Computed values

* Ni2TlS2 (space group I4/mmm): LDA average DOS within approximately ±0.2 eV of the Fermi level 0.853 states/eV per atom